DFT (r2SCAN) run on C1 Ge4 Si3 Sn2 (Imm2), germanium-site bismuth (site 1 of 4), 12.5% Bi doping finished: density of states within about 0.4 eV of the Fermi level = 0.113 states/eV per atom
DFT (PBEsol) run on Cu3Si (tricopper silicide), (100) thin film, around 7 angstroms thick, outermost copper swapped out for gold finished: density of states within about 0.2 eV of the Fermi level = 0.348 states/eV per atom
rSCAN run on TiGe2O6 (C222) (remark: doubtful) finished: mean electron effective mass = 2.46 m_e
DFT (PBE) run on Rh2P (dirhodium phosphide) (Fm-3m), (111)-oriented surface, film thickness 15.8 Å finished: work function = 4.7 eV
DFT (PBEsol) run on Co1 Ni2 Pt2 (010) (Imm2), film thickness 3.6 Å finished: net magnetic moment = 0.9 μB/atom
HSE06@PBE run on O4 Si1 Sn1 (110) (I4_1/amd), film thickness 9.3 Å finished: calculated band gap = 3.4 eV
mBJ run on HfTiSi8C10 (Cm) finished: calculated band gap = 1.8 eV
DFT (LDA) run on Ga2 Se1 Te1 (P3m1), two-dimensional crystal, N = 2 layers (remark: doubtful) finished: ionization energy = 5.5 eV
PBEsol+U run on Bi1 Na1 O6 Zr2 (C2/m) finished: mean electron effective mass = 1.53 m_e
revPBE run on N8 Si1 Ti5 (I-4), neutral lithium interstitial, 28 atoms per supercell, pure elements as reference (remark: doubtful: it includes the strain energy of another functional's geometry) finished: formation energy = 0.2 eV
DFT (PBE) run on C5 Nb2 Ta3 (010) (Immm), film thickness 6.7 Å finished: density of states within about 0.2 eV of the Fermi level = 0.315 states/eV per atom
MACE-MPA-0 (machine-learned potential) run on Ga1 In2 P3 (P3m1), neutral vacant gallium site, +0.5% equibiaxial strain in (0001) ∥ cubic {111}, supercell size: 24 atoms, pure elemental reservoirs finished: formation energy = 2.9 eV
DFT (PBE) run on OsS2 (osmium disulfide) (Pnnm), (100)-oriented surface, film thickness 13.5 Å (remark: doubtful: it includes the strain energy of another functional's geometry) finished: surface energy = 2.1 J/m2
LDA (VWN) run on Nb2 O3 Se1 (P3m1), niobium-site tantalum (3-fold site), 25% Ta-doped, at a (0001) biaxial strain of -3% (ordered structure's axes) (remark: doubtful) finished: density of states within about 0.4 eV of the Fermi level = 0.769 states/eV per atom
DFT (PBE) run on Nb2PdS6, sheet finished: density of states within about 0.4 eV of the Fermi level = 0.169 states/eV per atom
DFT (PBE) run on diamond-cubic Ge (Fd-3m), (001) surface, 10.0 Å film, hydrogen-capped finished: ionization energy = 4.7 eV